formula & space group & theory & result & experiment \\
\hline
SrSn$_3$S$_4$ & Pm, monoclinic & r2SCAN+rVV10 & D$_{calc}$ 4.77 g/cm³; formation energy ΔE$_{cp}$ relative to the most competing phases 32 meV atom⁻¹; E$_{coh}$ per atom 4.07 eV per atom & - \\
Y$_4$CdGa$_3$ & Imm2, orthorhombic & DFT (r2SCAN) & D$_{calc}$ 5.70 g/cm³; formation energy ΔE$_{cp}$ relative to the most competing phases 35 meV atom⁻¹; E$_{coh}$ per atom 3.90 eV per atom; DOS at the Fermi level 0.56 per eV per atom & - \\
rhombohedral samarium & - & rev-vdW-DF2 & D$_{calc}$ 7.69 g/cm³; formation energy ΔE$_{cp}$ relative to the most competing phases 0 meV atom⁻¹; DOS at the Fermi level 1.22 per eV per atom & density 7.536 g/cm³ (α-Sm (rhombohedral), 298 K) \\
SrCa$_2$Zn$_2$ & Cmmm, orthorhombic & DFT (r2SCAN) & D$_{calc}$ 3.12 g/cm³; formation energy ΔE$_{cp}$ relative to the most competing phases 11 meV atom⁻¹; E$_{coh}$ per atom 1.97 eV per atom; DOS at the Fermi level 0.78 per eV per atom & - \\
Cr2C & P-31m & DFT (r2SCAN) & D$_{calc}$ 6.15 g/cm³; formation energy ΔE$_{cp}$ relative to the most competing phases 21 meV atom⁻¹; E$_{coh}$ per atom 4.84 eV per atom; DOS at the Fermi level 0.27 per eV per atom & - \\
As2O5 & P212121 & r2SCAN+rVV10 & D$_{calc}$ 4.52 g/cm³; formation energy ΔE$_{cp}$ relative to the most competing phases -155 meV atom⁻¹; E$_{coh}$ per atom 4.17 eV per atom & cohesive energy 4.0329 eV per atom (0 K); As2O5 (amorphous): density 4.32 g/cm³ (298 K) \\
BSe (boron monoselenide) & R$\bar{3}$m, rhombohedral & r2SCAN+rVV10 & D$_{calc}$ 4.59 g/cm³; formation energy ΔE$_{cp}$ relative to the most competing phases 12 meV atom⁻¹; E$_{coh}$ per atom 4.73 eV per atom & - \\
delafossite YCuO$_2$ & R$\bar{3}$m, rhombohedral & DFT (r2SCAN) & D$_{calc}$ 5.00 g/cm³; formation energy ΔE$_{cp}$ relative to the most competing phases 21 meV atom⁻¹; E$_{coh}$ per atom 6.00 eV per atom & - \\